Compound; Symmetry; Theory; ΔEf [eV/atom]; experiment
cesium silver zirconium telluride Cs2Ag2ZrTe4; No. 21; r²SCAN+rVV10; -0.9; -
lithium zirconium nitride LiZr2N3; No. 160; r2SCAN; -1.6; -
sodium copper selenide NaCuSe; No. 129; r²SCAN+rVV10; -0.7; -
silver selenide Ag2Se; No. 15; r2SCAN; -0.1; Ag2Se (P212121): formation enthalpy -37.67 kJ/mol
SrMnSbF; P4/nmm; r2SCAN; -2.1; -
LiBe2BC2; No. 139; r2SCAN; -0.1; -
Be(N3)2; I-42d; r2SCAN; 0.2; -
K2HgSe2; Ibam; r2SCAN; -1.0; -
strontium bismuth nitride Sr3BiN; No. 221; PBE; -0.9; -
calcium tungsten oxide CaWO4; No. 13; r²SCAN+U; -2.8; CaWO4 (tetragonal, I41/a): formation enthalpy -2.835 eV/atom
lanthanum iron antimonide LaFeSb2; No. 129; r2SCAN; -0.7; -
titanium vanadium oxide TiVO3; No. 161; r2SCAN; -3.0; -
TaN; P6/mmm; PBE; -0.7; formation enthalpy -1.28 eV/atom (B35 type, 298 K)
Na2CaSiO4; I-4; r2SCAN; -2.7; -
silver cadmium oxide Ag2CdO2; No. 92; r2SCAN; -0.6; -
vanadium platinum boride VPtB; No. 63; r2SCAN; -0.7; -